Calculated properties

With HSE06, we obtain for a complex of Mg replacing In and an In monovacancy (MgIn–VIn) in cubic In2O3 (on the In site with 6 O neighbours at a mean 2.18 Å and the In site with 6 O neighbours at a mean 2.19 Å, net spin 2 μB at charge 0 and 1 μB at charge -1) a transition level above valence band (0/-1) of 1.59 eV and a transition level below conduction band (0/-1) of 1.01 eV.
With r²SCAN, we obtain for Al3Sc in Pm-3m (L12 structure, in compression along [111], other stresses relaxed) (remark: past the first instability in r2SCAN) a stiffness of the softest long-wavelength acoustic wave (at 14% compressive strain) of 32.7 GPa, a stiffness of the softest long-wavelength acoustic wave (at 16% compressive strain) of 18.7 GPa and a stiffness of the softest long-wavelength acoustic wave (at 18% compressive strain) of 5.0 GPa.
With HSE06, we obtain for a complex of Ta replacing Hf and Zr replacing Hf (TaHf–ZrHf) in monoclinic HfO2 (charge 0, spin 1/2, about C1 symmetry, nucleus: Ta with 7 O at 2.01 to 2.23 Å, part of the defect and with the most spin) a net spin on the atom (in its Voronoi cell) of 0.683 electrons, a net s spin on the atom (in its PAW sphere) of 0.079 electrons, a net p spin on the atom (in its PAW sphere) of 0.002 electrons, a net d spin on the atom (in its PAW sphere) of 0.675 electrons and a net f spin on the atom (in its PAW sphere) of 0.001 electrons.
Calculations on a CuInP2S6-type monolayer of AgSbP2Se6 (in a form with no polar shift, on its own relaxed lattice) with LDA (remark: not checked against measurements) yield an energy relative to the polar form of 65.37 meV per 10-atom cell.
With HSE06-D3(BJ)//r²SCAN+rVV10 with a ωB97M-V cluster correction, we obtain for the etch step (*Ge)GeH(OH)2 + HF(g) + H2O(g) → *GeH + GeHF(OH)2(g) + H2O(g) (HF breaking the last Ge-Ge back bond, with H2O as the proton's relay) on hydrogen-terminated germanium (111) with one Ge-H bond per top-layer atom (1.25 nm² cell) (remark: r2SCAN+rVV10 missed its lab check on barriers) an activation barrier (from the adsorbed state) of 1.80 eV, a transition-state energy (relative to the separated reactants) of 0.78 eV, a reverse barrier (from the adsorbed products) of 1.38 eV and an overall barrier (largest rise from any state to a later one, desorption included) of 1.80 eV.
Calculations on the reaction AsH2C(CH3)3(g) + Cl* → AsHC(CH3)3* + HCl(g) (exchange with a surface group; the molecule's H atom bonds to the surface group's Cl atom, and the rest of the molecule stays on the surface) at a surface Ga atom on otherwise unpassivated GaSb(110) surface (a neighbouring Sb bears H, 1.58 nm² cell) with ωB97M-V//r²SCAN+rVV10 (remark: not checked against measurements) yield an activation barrier (from the adsorbed state) of 1.24 eV, a transition-state energy (relative to the separated reactants) of -0.03 eV, a reverse barrier (from the adsorbed products) of 0.00 eV and an overall barrier (largest rise from any state to a later one, desorption included) of 1.70 eV.
With harmonic transition-state theory on rev-vdW-DF2, we obtain for the reaction SiH2Cl2* → SiH2Cl* + Cl* on Co/Si-terminated CoSi(100) precovered with 1.9 (Cp) per nm² (1.56 nm² cell) (remark: this method missed its lab check on clean surfaces' barriers; the barrier may be too high, as the path starts above the reactants' lowest state) a log10 of the forward rate constant in s⁻¹ (200 °C) of 7.5, a log10 of the forward rate constant in s⁻¹ (300 °C) of 8.5, a log10 of the forward rate constant in s⁻¹ (400 °C) of 9.1, a log10 of the backward rate constant in s⁻¹ (300 °C, per site at unit coverages) of 7.2 and a log10 of the reaction probability per collision from the gas (300 °C, if the layer doesn't block it) of 0.0.
With RPBE//r²SCAN+rVV10, we obtain for the reaction AsH3(g) → AsH2* + H* (dissociative adsorption; AsH2 goes to the Si atom and H to the Ge atom) at the two atoms of one dimer (bare Si and bare Ge) on clean Si0.5Ge0.5(001)-(2×1) with ain-plane = a_Si (ε = −2.0%) (2.36 nm² cell) (remark: r2SCAN+rVV10 missed its lab check on barriers; one random arrangement of the alloy) an activation barrier (from the adsorbed state) of 0.70 eV, a transition-state energy (relative to the separated reactants) of 0.34 eV and a reverse barrier of 1.58 eV.
With rev-vdW-DF2, we obtain for the band of the bend of CH bonded to two C and Cu (the 7th highest in wavenumber of 8 such; 2 modes per cell) at the reacting site after the step RuCp2 → Ru(C5H5)* + C5H5* on bare (111)-oriented Cu (0.9 nm² cell) (remark: such values missed their lab check in r2SCAN+rVV10; the product may have lower forms) a harmonic wavenumber (intensity-weighted mean) of 721 cm-1.
With HSE06, we obtain for vanadium (V, which isn't a vacancy) on Ge's site in rutile GeO2 in P42/mnm (charge 0, spin 1/2, about D2h symmetry, nucleus: Ge with 6 O at 1.87 to 1.91 Å, 3.44 Å from the atom with the most spin, mean of 4 alike) (remark: the isotropic part lacks core polarization) a principal ⁷³Ge hyperfine value (smallest in size) of -0.68 MHz, a principal ⁷³Ge hyperfine value (middle in size) of -0.69 MHz and a principal ⁷³Ge hyperfine value (largest in size) of -0.87 MHz.
With binary-encounter-Bethe (BEB) theory on G0W0 levels//ωB97X-D3(BJ), we obtain for gaseous Cu(OH) (name: hydroxocopper) (remark: not checked against measurements) a total electron-impact ionization cross section at 10 eV of 0.0733 Å², a total electron-impact ionization cross section at 12 eV of 0.418 Å², a total electron-impact ionization cross section at 15 eV of 1.13 Å², a total electron-impact ionization cross section at 20 eV of 2.27 Å², a total electron-impact ionization cross section at 30 eV of 3.80 Å² and a total electron-impact ionization cross section at 50 eV of 5.38 Å².
Calculations on a gain peak (mostly the bend of CH bonded to two O) in the infrared difference spectrum (after less before, reacting groups only, field normal to the surface, 20 cm-1 line width) of the step O-HfCl3* + HCOOH → O-HfCl2(O2CH)* + HCl (earlier: HfCl4 binds at O-H and loses Cl as HCl) on (101)-oriented alpha-cristobalite SiO2 with 4.9 Q3 Si-OH surface sites per nm² (1.6 nm² cell) with r²SCAN+rVV10 (remark: such values missed their lab check in r2SCAN+rVV10; the product may have lower forms) yield a harmonic wavenumber of 1309 cm-1.
Calculations on the reaction Co(iPr-dad)2* → Co(CH3CH(CH3)NCHCNCH(CH3)CH3)(iPr-dad)* + H* on Si-terminated CoSi2(111) precovered with 4.0 I per nm² (1.49 nm² cell, iPr-dad: 1,4-diisopropyl-1,4-diazabutadiene) with RPBE//rev-vdW-DF2 yield an energy of the transition state relative to the gas-phase reactant of 2.51 eV and an energy of the transition state less that on the clean surface, both relative to the gas of 1.16 eV.
With r²SCAN, we obtain for Ni on Ti's site in anatase TiO2 in I41/amd (net spin 2 μB at charge +2 and 1 μB at charge +1) (remark: the same atoms are lower as another defect; one charge would lose its carrier to a band; from an extrapolated curve; such values missed their lab check) a relaxation energy (charge +2, from the geometry of charge +1) of 0.69 eV and a Huang Rhys factor (charge +2, from the geometry of charge +1) of 16.
With HISS, we obtain for a complex of a substitutional Zn impurity and an interstitial Cu atom (Zn(Si)–Cu(i)) in diamond cubic Si (net spin 2 μB at charge +1 and 1 μB at charge 0) (remark: the spin is unsure; such values missed their lab check) a vertical emission energy if radiative (electron capture at charge +1) of 1.11 eV, a vertical photoionization energy (electron release from charge 0) of 1.39 eV and a vertical photoionization energy (hole release from charge +1) of 0.31 eV.
Calculations on F on O's site next to Y on Zr's site in ZrSiO4 in I41/amd (in its lowest form at each charge) with DD-r²SCAN (remark: not checked against measurements) yield a lowest principal value of the elastic dipole (positive if it expands the crystal) (charge 0) of 10.0 eV, a middle principal value of the elastic dipole (positive if it expands the crystal) (charge 0) of 11.5 eV and a highest principal value of the elastic dipole (positive if it expands the crystal) (charge 0) of 15.0 eV.
Calculations on O_i near the SiO2/Si-strained Si0.5Ge0.5(001) interface (3.7 Å into the amorphous SiO2 from interface 2, bonded to 1 O + 1 Si at charge 0, bonded to 2 Si at charge -2) with r²SCAN (remark: one site in one model; not converged with the cell's size; its depth differs with its charge; the same calculation in HSE06 missed its lab check) yield an effective correlation energy U (charge -1) of 0.13 eV.
Calculations on an atomic O overlayer on Rh(111) (14.2 O atoms/nm²) with BEEF-vdW on rescaled rev-vdW-DF2 geometries (remark: the same calculation in rev-vdW-DF2 missed its lab check on pure metals) yield a mean adsorption energy per O atom (O taken from gaseous H2O minus H2, negative if exothermic) of 1.06 eV.
With r²SCAN+rVV10, we obtain for the reaction O-H* + GaMe2Cl → O-GaMeCl* + CH4 (first ligand exchange) on hydroxylated β-Ga2O3(010) with 5.8 terminal and 5.8 bridging OH/nm² (1.37 nm² cell) (remark: not checked against measurements) an adsorption energy before reaction (negative if bound) of -1.64 eV, a reaction energy (from the separated reactants to the separated products) of -1.57 eV, a reaction energy (from the separated reactants to the separated products, at the best site found) of -2.45 eV, a reaction energy (from the separated reactants to the adsorbed products, before desorption) of -1.70 eV and a desorption energy of the gaseous product of 0.13 eV.
With PBE0-D3(BJ)/SMD//B3LYP-D4 with 12 explicit outer waters, we obtain for the aqueous equilibrium [MoO2(C2H3O2)(C2H4O2)(OH)(H2O)] ⇌ [MoO3(C2H3O2)(C2H4O2)]⁻ + H2O + H⁺ (ligand, in any protonation state: acetate) (remark: the same calculation in ωB97M-V/SMD missed its lab check; the method's mean absolute error on like measurements is 2.2 log units) a pKa at 25 °C of -0.4.
With r²SCAN+rVV10//rev-vdW-DF2, we obtain for the surface reaction Al(CH3)2BrCl* + ZrBr3* → Zr(CH3)Br3* + Al(CH3)BrCl* on Al-terminated D0_23-ZrAl3(110) (remark: the same calculation in rev-vdW-DF2 missed its lab check; further bonds break past the saddle) an activation barrier from the separately adsorbed reactants of 1.33 eV.
With optB86b-vdW on r²SCAN geometries, we obtain for Ga migration by the vacancy mechanism in MoP in P-6m2 (on P's site, paired with a vacancy of P) (remark: not checked against measurements; activation energies built on it missed their lab check) a migration barrier (within the (001) plane) of 1.91 eV, a upper bound on the migration barrier (in all three dimensions) of 4.56 eV and a top of the highest hop in which the guest moves (above the lowest guest-vacancy pair) of 1.54 eV.
With HSE06, we obtain for Co replacing Al (CoAl) in rhombohedral LaAlO3 in R-3c, rhombohedral (net spin 1 μB at charge +1 and 0 μB at charge 0) (remark: such barriers missed their lab check, and real ones can be far lower) a classical capture barrier from the configuration-coordinate curves (hole capture at charge 0) of 0.01 eV and a Marcus capture barrier (hole capture at charge 0) of 0.01 eV.
Calculations on C2H4* dissociation to CH2CH* + H* on the Ti5Si3(0001) surface exposing both Si and Ti with r²SCAN+rVV10//rev-vdW-DF2 (remark: the same calculation in rev-vdW-DF2 missed its lab check; run without spin, with rev-vdW-DF2's change with spin added; the program warned about an electronic state) yield an activation barrier from the adsorbed reactant of 0.79 eV and an energy of the transition state relative to the gas-phase reactant of -1.33 eV.
With TASK, we obtain for an O vacancy near the interface of Al2O3 on Si(001) (6.7 Å into the amorphous Al2O3 from interface 2, the lower (001) face of Si against Al2O3, at a site bonded to 3 Al) (remark: one site in one model; shallow levels aren't counted; a lower structure may be missing) a stable charge with the Fermi level at the VBM of Si of 2 e and a stable charge with the Fermi level at the CBM of Si of 0.00 e.
With r²SCAN, we obtain for dissolved Sb in NbC in Fm-3m (rich limits set by the pure elements or spontaneous vacancies, ignoring other compounds) (remark: this method missed its lab check; this route is in doubt) an equilibrium activation energy of diffusion by Nb vacancies, from its most stable site (Nb-rich) of 7.74 eV, an equilibrium activation energy of diffusion by C vacancies, from its most stable site (Nb-rich) of 5.52 eV, an equilibrium activation energy of diffusion by Nb vacancies, from its most stable site (C-rich) of 7.68 eV and an equilibrium activation energy of diffusion by C vacancies, from its most stable site (C-rich) of 5.71 eV.
With HSE06 on r²SCAN geometries, we obtain for Ce-doped MgZnO2 (Pmc2₁), 6.25% Ce_Zn, 1.3×10²¹ cm⁻³ (ordered alloy, periodic array of neutral dopants, at the undoped r2SCAN lattice, no spin-orbit coupling) (remark: not checked against measurements) a Fermi level above the conduction band edge (undoped host with as many electrons in jellium) of 1.144 eV.
With PBEsol on rescaled r²SCAN geometries, we obtain for a free-standing 0.94 nm diameter [001] nanowire of Al3Hf in I4/mmm (D022 structure, 36 atoms per repeat, as Al27Hf9) (remark: not checked against measurements; partly reconstructed from the ideal cut; a lower structure may have been missed) an excess energy over the bulk crystal (0 K) of 0.890 eV/atom and an excess energy per nominal surface area (0 K) of 1.97 J/m².
Calculations on La replacing Dy (LaDy) in Dy2O3 in Ia-3, cubic (on the 8a site with 6 O neighbours at a mean 2.28 Å, with the pure elements as reservoirs) with rev-vdW-DF2 with HSE06 band edges (remark: the guest's 4f shell is frozen; not checked against measurements) yield a formation energy with Fermi level in mid gap of 0.42 eV.
Calculations on the O interstitial near the SiO2/Si(001) interface (model 3) (2.4 Å into the amorphous SiO2 from interface 1, bonded to 2 Si at charge 0, bonded to 2 Si at charge -2) with HSE06 (remark: one site in one model; the defect moves or rebonds away from this site; its depth differs with its charge; this method missed its lab check) yield an isotropic O-17 hyperfine coupling of the atom with the most spin (charge state -1) of -42.5 MHz.
With LAK on r²SCAN geometries, we obtain for an O atom (bonded to 1 In and 2 Ga; 2.57 Å from the defect) at interstitial H (charge -1; as a hydroxyl; nearest metals Ga at 2.5 Å, In at 2.6 Å, In at 2.7 Å, Zn at 2.8 Å and In at 2.8 Å) in amorphous 3:1:1 indium-gallium-zinc oxide (remark: such values missed their lab check; a learned potential made the glass; it may ionize in a larger cell; metals trap two of the electrons, and in HSE06 such forms are almost never as stable as charge +1) a quadrupole coupling C_Q of ¹⁷O of 4.32 MHz.
With PW6B95-D3(BJ) on a saddle from the learned potential OrbMol-v2, we obtain for the gas-phase oxidative addition Ru(PhEt) + HF → RuH(PhEt)F (PhEt: ethylbenzene) (remark: not checked against measurements; DFT didn't confirm this saddle) a transition-state electronic energy relative to the separated reactants (singlet path) of 35.7 kJ/mol.